r2SCAN meta-GGA gives the point defect F_S in 2H-molybdenum(IV) sulfide [#194] (2H, expt. lattice, +1 charge state) (remark: such values missed their lab check, which had only other elements) an initial-state EB(defective) − EB(pristine) for Mo 3d, averaged over 3 atoms 2.2 Å from the defect center of 0.75 eV, an initial-state S 2p BE shift vs. pristine bulk (one atom, 2.8 Å from defect center) of 0.46 eV, an initial-state EB(defective) − EB(pristine) for S 2p, averaged over 6 atoms 3.2 Å from the defect center of 0.43 eV, an initial-state EB(defective) − EB(pristine) for S 2p, averaged over 3 atoms 3.8 Å from the defect center of 0.15 eV, an initial-state EB(defective) − EB(pristine) for Mo 3d, averaged over 2 atoms 3.8 Å from the defect center of 0.41 eV and an initial-state EB(defective) − EB(pristine) for S 2p, averaged over 5 atoms 4.2 Å from the defect center of 0.51 eV.